DFT results

Calculations on an O atom (bonded to 2 Ga and 1 Zn; to 3 Ga and 1 Zn without the defect; 2.46 Å from the defect) at an O vacancy holding one H (charge -1; as H on metal; the missing O was bonded to 2 Ga and 1 Zn; nearest metals Ga at 1.8 Å, Zn at 2.0 Å, Ga at 2.4 Å, Zn at 2.5 Å and Zn at 3.1 Å) in amorphous indium gallium zinc oxide with an atomic ratio of In:Ga:Zn = 1:3:6 with HSE06 on r2SCAN geometries (remark: such values missed their lab check; a learned potential made the glass; it may ionize in a larger cell; metals trap two of the electrons, and in HSE06 such forms are almost never as stable as charge +1; the sign means little, as η is near 1) yield a quadrupole coupling C_Q of ¹⁷O of 2.99 MHz.
Calculations on a slab model of the tetragonal HfO2 (112) surface (P42/nmc, free-standing, 8 cation layers) (indexed in a 3.6 × 3.6 × 5.2 Å basis, double-sided replacement of oxygen with NH, 1 per side per 36 Å² cell) with LDA on r2SCAN+rVV10 geometries (remark: not checked against measurements; it may have no barrier to the lower form; sensitive to the arrangement of H; only metastable) yield a magnitude of the difference between its faces' vacuum levels of 0.00 eV.
With ωB97M-V without VV10//ωB97X-D3(BJ), we obtain for gaseous HO2 (name: hydroperoxyl radical) a dipole moment of 2.22 D.
Calculations on a Pca2_1 Hf0.5Zr0.5O2 (101) slab in vacuum (8 cation layers) (polar axis c, Hf and Zr in alternate planes, in-plane lattice relaxed, with areas as cut, with 1 × (OH⁻ added on the positive face and H⁺ added on the negative face) per 37 Å² cell) with HSE06 on r2SCAN+rVV10 geometries (remark: not checked against measurements; sensitive to the arrangement of H; the k-mesh can miss a band edge) yield an ionisation energy (polarization's positive face) of 6.97 eV, an ionisation energy (polarization's negative face) of 6.96 eV, an electron affinity (polarization's positive face) of 1.46 eV, an electron affinity (polarization's negative face) of 1.44 eV and a calculated band gap (counting any surface states) of 5.51 eV.
With r2SCAN+rVV10, we obtain for the band of the Si-H stretch of SiH bonded to three Si (one mode per cell) at the reacting site after the step SiH2* → SiH* + H* (bridging neighbouring atoms of two dimers in one row (Si and Ge)) on 2×1 Si(001) surface (clean except at the reaction site) (cell area 2.4 nm²) (remark: not checked against measurements; this method's intensities are noisy on Si and Ge, and weak ones by twofold or more; the product may have lower forms) an infrared intensity (per cell, field normal to the surface) of 8.4 km/mol.
With ωB97M-V//ωB97X-D3(BJ), we obtain for the gas-phase dissociation ZnCl2(NHMe2) → ZnCl(NHMe2) + Cl (remark: not checked against measurements) a bond dissociation energy at 0 K of 4.69 eV.
With r2SCAN+rVV10, we obtain for the etch step (*O)SiF3 + HCOOH(g) → *OH + SiF3(OCHO)(g) (HCOOH breaking the last Si-O back bond; once the site has reacted with 2 HF) on amorphous SiO2 with a surface OH density of 4.1 nm⁻² (Si site with initial Si-F bond lengths of 1.56, 1.57 and 1.57 Å and Si-O of 1.60 Å, cleavage of the 1.60 Å bond, 1.45 nm² surface cell) (remark: this method missed its lab check on barriers; a higher saddle may lie on the way; one patch of a glass that a learned potential made; one site of one small amorphous model; the saddle covers only a later part of the step; the surface is metastable, as it has a lower form) an activation barrier (from the adsorbed state) of 0.96 eV and a transition-state energy (relative to the separated reactants) of 0.29 eV.
Calculations on a vacancy of Ga in β-Ga2O3 [C2/m] (on the Ga site with 4 O neighbours at a mean 1.84 Å, net spin 3 μB at charge +2 and 2 μB at charge +1) with DD-r2SCAN (remark: the same atoms are lower as another defect; the spin is unsure; such values missed their lab check) yield a relaxation energy (charge +2, from the geometry of charge +1) of 1.23 eV, a Huang Rhys factor (charge +2, from the geometry of charge +1) of 32, an effective phonon energy (charge +2, along the +2/+1 configuration coordinate) of 33 meV, a relaxation energy (charge +1, from the geometry of charge +2) of 1.60 eV, a Huang Rhys factor (charge +1, from the geometry of charge +2) of 39 and an effective phonon energy (charge +1, along the +2/+1 configuration coordinate) of 37 meV.
With harmonic transition-state theory on r2SCAN+rVV10//rev-vdW-DF2, we obtain for SiCl3(ads) → SiCl2(ads) + Cl(ads) on CoSi(100) with mixed Co/Si termination (remark: the same calculation in rev-vdW-DF2 missed its lab check on barriers; the slab's lower magnetic state isn't used) a log10 of the forward rate constant in s⁻¹ (200 °C) of 11.9, a log10 of the forward rate constant in s⁻¹ (300 °C) of 12.1, a log10 of the forward rate constant in s⁻¹ (400 °C) of 12.2 and a log10 of the backward rate constant in s⁻¹ (300 °C, per site at unit coverages) of 11.3.
With r2SCAN on PBEsol geometries, we obtain for Al lattice sites left vacant at random in Al3Li [Pm-3m, no. 221] (5.8 defects per 100 lattice sites, i.e. 8% of the Al sublattice) a density of states at the Fermi level of 0.33 states/(eV atom).
Calculations on a Zn atom (bonded to 5 O at 1.89 to 2.33 Å) in a-InGaZnO4 (cooling rate 3 K/ps) (quenched structure 5, no defects) with LAK on r2SCAN geometries (remark: such values missed their lab check; a learned potential made the glass) yield a quadrupole coupling C_Q of ⁶⁷Zn of -31.9 MHz.
Calculations on gaseous MnCl(CO) (name: carbonylchloromanganese) with B2GP-PLYP-D3(BJ)//ωB97X-D3(BJ) (remark: not checked against measurements; spin-contaminated) yield a vertical ionization energy of 7.35 eV, an adiabatic ionization energy of 6.83 eV and a vertical electron affinity of 1.03 eV.